Computed values

Crystal & Symmetry & Method & Cell volume per atom [Å³ per atom] \\
\hline
Cd$_2$Zn$_4$S$_3$Te$_2$Se & Cm, No. 8 & MACE-MPA-0 (machine-learned potential) & 25.8 \\
InGaAs$_2$ & P3m1, No. 156 & DFT-PBEsol & 25.4 \\
SiGeC$_2$ & Cm, No. 8 & DFT (LDA) & 10.9 \\
YSc & P$\bar{6}$m2, No. 187 & PET-OMAD-S (machine-learned potential) & 27.3 \\